Simulation summary

r²SCAN+rVV10 run on clean tungsten-terminated WC(0001), reaction Hf(NMe2)4 → C8H23HfN4* + H* (by C-H scission; Hf(NMe2)4 = tetrakis(dimethylamido)hafnium) at a full inhibitor layer of aniline (bound by aniline → C6H6N* + ½ H2; 3.4 per nm²), less one molecule per cell,, A = 0.88 nm² per cell (remark: not checked against measurements; the layer has a lower form) finished: transition-state energy (relative to the separated reactants) = -0.74 eV, shift of the transition-state energy by the inhibitor (inhibited less uninhibited surface, each at its best site) = 2.61 eV, reaction energy (from the separated reactants to the adsorbed products) = -1.26 eV
transition-state theory on r²SCAN+rVV10 run on clean (100)-oriented TiN surface, reaction Si2Cl6 → Si(SiCl3)Cl2* + Cl* at a full inhibitor layer of butanethiol (bound by BuSH → C4H9S* + ½ H2; 5.6 per nm²), less one molecule per cell,, 1.78 nm² supercell, gas pressure 10 Pa (remark: not checked against measurements; from a constrained structure, not a true saddle; the inhibitors move aside, over an unknown barrier; the reference layer relaxed to a lower form; the top may be a constrained point on the way into the layer; with estimated vibrations) finished: Arrhenius activation energy of the reaction from the adsorbed state (400 °C) = 1.34 eV, log10 of the prefactor of the reaction from the adsorbed state in s⁻¹ (400 °C) = 11.8, log10 of the rate constant of the reaction from the adsorbed state in s⁻¹ (400 °C) = 1.7, log10 of the forward rate per site in s⁻¹, ignoring the reverse reaction (400 °C) = -8.9
r²SCAN+rVV10 run on amorphous MoO3 with 4.1 OH/nm² (model of the native oxide on Mo), MoO2Cl2 adsorbed on a full inhibitor layer of pyridine (bound by pyridine → C5H4N* + H*; 2.0 per nm²), less one molecule per cell,, A = 1.46 nm² per cell (remark: a better pose may have been missed; its electronic state is in doubt; one patch of a glass that a learned potential made) finished: shortest distance from the molecule's O to the surface's H = 1.54 Å, shortest distance from the molecule's Mo to the surface's O = 2.00 Å, height of the precursor's Mo above the undisturbed layer's top heavy atom = -0.3 Å, net Bader charge of the adsorbed molecule = -0.19 e
optB88-vdW//r²SCAN+rVV10 run on bare Cu(111), reaction AlEt3 → C6H14Al* + H* (by C-H scission; AlEt3 = triethylaluminium) at a full inhibitor layer of butanethiol (bound by BuSH → C4H9S* + ½ H2; 6.1 per nm²), 1.48 nm² cell (remark: not checked against measurements; a surface atom is drawn up, over an unknown barrier; from a constrained structure, not a true saddle) finished: transition-state energy (relative to the separated reactants) = 2.28 eV, activation barrier (from the adsorbed state) = 2.97 eV, shift of the transition-state energy by the inhibitor (inhibited less uninhibited surface, each at its best site) = 2.45 eV
HSE06-D3(BJ)//r²SCAN+rVV10 run on amorphous HfO2 with 6.7 OH/nm², reaction [C4H9S]* + InMe3 → Me* + [C4H9S]InMe2 (InMe3 = trimethylindium) at a full inhibitor layer of butanethiol (bound by BuSH + OH* → C4H9S* + H2O; 3.3 per nm²), less one molecule per cell,, A = 1.19 nm² per cell (remark: not checked against measurements; one patch of a glass that a learned potential made) finished: reaction energy (from the separated reactants to the separated products) = 1.96 eV
transition-state theory on rev-vdW-DF2//r²SCAN+rVV10 run on bare Co(0001), reaction [C4H9S]* + CoCp2 → C5H5* + [C4H9S]Co(C5H5) (CoCp2 = bis(cyclopentadienyl)cobalt) at a full inhibitor layer of butanethiol (bound by BuSH → C4H9S* + ½ H2; 6.1 per nm²), less one molecule per cell,, 1.47 nm² cell, gas at 10 Pa (remark: not checked against measurements; a structure isn't fully relaxed; an inhibitor lifts off the surface, over an unknown barrier; from a constrained structure, not a true saddle; its electronic state is in doubt; with estimated vibrations) finished: log10 of the rate constant of the reaction from the adsorbed state in s⁻¹ (250 °C) = -14.7
transition-state theory on r²SCAN+rVV10 run on (0001)-oriented wurtzite ZnO with a hydroxyl-terminated surface carrying 5.6 bridged OH groups/nm², reaction Ru(EtCp)2 → Ru(EtCp)* + EtCp* (Ru(EtCp)2 = bis(ethylcyclopentadienyl)ruthenium) at a full inhibitor layer of aniline (bound by aniline + OH* → C6H6N* + H2O; 4.9 per nm²), 1.44 nm² supercell, gas pressure 10 Pa (remark: not checked against measurements; from a constrained structure, not a true saddle; the final products' energy is unknown; the polar slab has an unscreened field; with estimated vibrations) finished: log10 of the net rate per site in s⁻¹, ignoring competing reactions (150 °C) = -106.4, log10 of the net rate per site in s⁻¹, ignoring competing reactions (250 °C) = -86.2, log10 of the net rate per site in s⁻¹, ignoring competing reactions (350 °C) = -72.5
transition-state theory on r²SCAN+rVV10 run on amorphous Si3N4 with surface densities of 4.3 NH2 and 4.3 NH per nm², reaction N-H* + SiCl4 → N-SiCl3* + HCl, 1.16 nm² supercell, gas pressure 10 Pa (remark: this method missed its lab check on sticking probabilities; a lower path may exist; an adduct forms first, over the path's highest saddle; includes a surface proton's move; its edge-sharing tetrahedra may be unusually reactive; one patch of a glass that a learned potential made; the adsorbed by-product has given its proton to another atom; the slab has a lower form) finished: log10 of the net rate per site in s⁻¹, ignoring competing reactions (150 °C) = 1.6, log10 of the net rate per site in s⁻¹, ignoring competing reactions (250 °C) = 1.3, log10 of the net rate per site in s⁻¹, ignoring competing reactions (350 °C) = 1.1, log10 of the net rate per site in s⁻¹, ignoring competing reactions (450 °C) = 1.0
transition-state theory on r²SCAN+rVV10 run on Mo(110) with a (2×1) array of threefold-coordinated O adatoms at a coverage of 0.5 ML, reaction RuCp2 → C10H9Ru* + H* (by C-H scission, with the H going to the surface's O; RuCp2 = bis(cyclopentadienyl)ruthenium), 1.12 nm² supercell, gas pressure 10 Pa (remark: this method missed its lab check on sticking probabilities; with estimated vibrations) finished: log10 of the prefactor of the reaction from the adsorbed state in s⁻¹ (250 °C) = 12.4, log10 of the rate constant of the reaction from the adsorbed state in s⁻¹ (250 °C) = 7.0
RPBE//r²SCAN+rVV10 run on clean (111) face of CoSi2 exposing a Si-Co-Si triple layer, reaction C5H14NSi* → CH3* + C4H11NSi* at a full inhibitor layer of (dimethylamino)trimethylsilane (bound by SiMe3(NMe2) → SiC5H14N* + H*; 2.7 per nm²), A = 1.10 nm² per cell (remark: r2SCAN+rVV10 missed its lab check on layers' densities and losses; the products may lie far above their lowest places) finished: reaction energy (to the adsorbed products) = 0.98 eV
transition-state theory on HSE06-D3(BJ)//r²SCAN+rVV10 run on Si(100)-2×1:Cl, with a single Cl on every dimer atom, reaction Cl* + Hf(MeCp)2Me(OMe) → Me* + Hf(MeCp)2Cl(OMe) (Hf(MeCp)2Me(OMe) = methoxo(methyl)bis(methylcyclopentadienyl)hafnium), 1.18 nm² supercell, gas pressure 10 Pa (remark: r2SCAN+rVV10 missed its lab check on sticking probabilities; a lower path may exist; the saddle covers only part of the step) finished: log10 of the net rate per site in s⁻¹, ignoring competing reactions (150 °C) = -4.0, log10 of the net rate per site in s⁻¹, ignoring competing reactions (250 °C) = -3.8, log10 of the net rate per site in s⁻¹, ignoring competing reactions (350 °C) = -3.6, log10 of the net rate per site in s⁻¹, ignoring competing reactions (450 °C) = -3.5
HSE06-D3(BJ)//r²SCAN+rVV10 run on amorphous SiO2 with 4.1 OH/nm², reaction O-H* + NiCp2 → O-Ni(C5H5)* + CpH (NiCp2 = bis(cyclopentadienyl)nickel) at a full inhibitor layer of (dimethylamino)trimethylsilane (bound by SiMe3(NMe2) + H* → SiC3H9* + C2H7N; 2.8 per nm²), less one molecule per cell,, A = 1.45 nm² per cell (remark: not checked against measurements; one patch of a glass that a learned potential made; the slab has a lower form) finished: transition-state energy (relative to the separated reactants) = 0.68 eV, activation barrier (from the adsorbed state) = 1.44 eV, shift of the transition-state energy by the inhibitor (inhibited less uninhibited surface, each at its best site) = 0.54 eV, reaction energy (from the separated reactants to the adsorbed products) = 0.23 eV, reaction energy (from the separated reactants to the separated products) = 0.63 eV
rev-vdW-DF2//r²SCAN+rVV10 run on amorphous Al2O3 with 7.2 OH/nm², reaction O-H* + MoF6 → O-MoF5* + HF at a full inhibitor layer of ethanol (bound by EtOH + OH* → C2H5O* + H2O; 5.4 per nm²), A = 1.11 nm² per cell (remark: not checked against measurements; from a constrained structure, not a true saddle; one patch of a glass that a learned potential made; the slab has a lower form) finished: shift of the transition-state energy by the inhibitor (inhibited less uninhibited surface, each at its best site) = 0.63 eV
r²SCAN+rVV10 run on Ru(0001) (clean surface), bis(ethylcyclopentadienyl)ruthenium adsorbed on a full inhibitor layer of acetone (bound by acetone → C3H5O* + ½ H2; 4.4 per nm²), A = 1.57 nm² per cell finished: shortest distance from the molecule's H to an inhibitor's O = 2.44 Å, height of the precursor's Ru above the undisturbed layer's top heavy atom = 1.7 Å, net Bader charge of the adsorbed molecule = 0.00 e
transition-state theory on optB88-vdW//r²SCAN+rVV10 run on W(110) (clean surface), reaction MoO2Cl2 → MoOCl2* + O* at a full inhibitor layer of butanethiol (bound by BuSH → C4H9S* + ½ H2; 6.1 per nm²), 1.48 nm² supercell, gas pressure 10 Pa (remark: not checked against measurements; from a constrained structure, not a true saddle; the adsorbed precursor is ionized, so this holds only at about one per cell; the inhibitors move aside, over an unknown barrier; the top may be a constrained point on the way into the layer; with estimated vibrations) finished: log10 of the rate constant of the reaction from the adsorbed state in s⁻¹ (400 °C) = -9.9
transition-state theory on optB88-vdW//r²SCAN+rVV10 run on 4H-SiC(0001) slab with every top-layer silicon atom terminated by one OH group, reaction O-H* + Ru(PhEt)(Et-chd) → O-Ru(PhEt)(Et-chd·H)* (Ru(PhEt)(Et-chd) = (1-ethyl-1,4-cyclohexadiene)(ethylbenzene)ruthenium), 0.98 nm² supercell, gas pressure 10 Pa (remark: r2SCAN+rVV10 missed its lab check on sticking probabilities; a lower path may exist; crowded by its periodic images; on the hexagonally stacked one of this polytype's two terraces; the product can fall back, so it assumes a further step that takes 1 s) finished: log10 of the net rate per site in s⁻¹, ignoring competing reactions (150 °C) = -17.3, log10 of the net rate per site in s⁻¹, ignoring competing reactions (250 °C) = -16.9, log10 of the net rate per site in s⁻¹, ignoring competing reactions (350 °C) = -16.6, log10 of the net rate per site in s⁻¹, ignoring competing reactions (450 °C) = -16.4
transition-state theory on r²SCAN+rVV10 run on Ge(100)-2×1:H, with a single H on every dimer atom, SiCl4 adsorbed, 1.28 nm² supercell, gas pressure 10 Pa (remark: not checked against measurements) finished: log10 of the equilibrium fractional coverage by the intact molecule, ignoring reactions (250 °C) = -9.2
transition-state theory on r²SCAN+rVV10 run on hydroxylated monoclinic ZrO2(-111), with 4.5 bridging OH per nm², reaction C2H5O* + H2 → EtOH + H* at a full inhibitor layer of ethanol (bound by EtOH + OH* → C2H5O* + H2O; 4.5 per nm²), 1.33 nm² cell, gas at 10 Pa (remark: this method missed its lab check on layers' densities and losses) finished: log10 of the rate constant of desorption of the gaseous product in s⁻¹ (250 °C) = 6.9, log10 of the reaction probability per collision (250 °C) = -18.1
HSE06-D3(BJ)//r²SCAN+rVV10 run on native oxide of Co metal (wurtzite CoO(0001) model, 5.7 bridging OH groups per nm²), inhibitor layer of ethanol (bound by EtOH + OH* → C2H5O* + H2O), A = 1.40 nm² per cell (remark: r2SCAN+rVV10 missed its lab check on layers' densities and losses) finished: saturation coverage (until sites run out or further molecules gain over 0.9 eV less than the first) = 5.7 molecules per nm²
r²SCAN+rVV10 run on disordered RuO2 layer on Ru(0001), with 3.8 OH per nm² (a model of ruthenium's native oxide), carrying the product of O-H* + MoOF4 → O-MoOF3* + HF, reaction MoOF3* + H2 → MoHF3(OH)*, A = 1.57 nm² per cell (remark: one patch of a glass that a learned potential made) finished: Bader charge of the reacting Mo atom at the transition state = 2.83 e, Bader charge of the reacting O atom at the transition state = -0.88 e
transition-state theory on r²SCAN+rVV10 run on Pt(111) (clean surface), reaction Hf(NMe2)4 → C8H23HfN4* + H* (by C-H scission; Hf(NMe2)4 = tetrakis(dimethylamido)hafnium) at a full inhibitor layer of acetic acid (bound by AcOH → C2H3O2* + ½ H2; 7.2 per nm²), less one molecule per cell,, 1.67 nm² supercell, gas pressure 10 Pa (remark: not checked against measurements; a product has no bond to the surface, and might desorb; assumes that the H is carried off; from a constrained structure, not a true saddle; with estimated vibrations) finished: log10 of the net rate per site in s⁻¹, ignoring competing reactions (150 °C) = -7.6, log10 of the net rate per site in s⁻¹, ignoring competing reactions (250 °C) = -7.3, log10 of the net rate per site in s⁻¹, ignoring competing reactions (350 °C) = -7.1
r²SCAN+rVV10 run on bare Rh(111), reaction C4H9S* → C4H8 + SH* at a full inhibitor layer of butanethiol (bound by BuSH → C4H9S* + ½ H2; 7.0 per nm²), 0.99 nm² cell (remark: this method missed its lab check on layers' densities and losses; a higher saddle may lie on the way; a lower path may exist; r2SCAN+rVV10's magnetism here may be an artefact) finished: activation barrier = 2.36 eV